First-principles data

Crystal; Space group; Theory; Remark; Volume [A^3/atom]
GaCoMn; I4mm; r2SCAN; -; 13
Bi2VSbO8; I-4; r2SCAN; -; 13
Ni4Mn4Pd4CoFe3; P2/m; PBEsol; doubtful; 12
RhLa2; R-3m; r2SCAN; -; 32
Zn3Pd2Sr2; C2/m; MACE-MPA-0 (machine-learned potential); -; 23
Ga3InBP5; R3m; HSE06; -; 20
Ni3MnSe6; R-3; MACE-MPA-0 (machine-learned potential); -; 18
Rh4Nb4As3P; Pm; r2SCAN; -; 15
VPt3Zn2; P4/mmm; r2SCAN+SOC; -; 14
Au2AgI4; C2; r2SCAN; -; 35
Sr2Sb2Te; I4/mmm; SevenNet-0 (machine-learned potential); -; 35
Ti5CrRh4; P4/mmm; PET-OMat-S (machine-learned potential); -; 15
RuTi3; P4/mmm; r2SCAN+SOC; -; 16
CoPdNi3; Cm; PET-OMat-S (machine-learned potential); -; 12
Sn4Au3InSr2; P-4m2; PET-OMAD-S (machine-learned potential); -; 25
AgCuLa2Ba2O8; Amm2; SevenNet-l3i5 (machine-learned potential); -; 15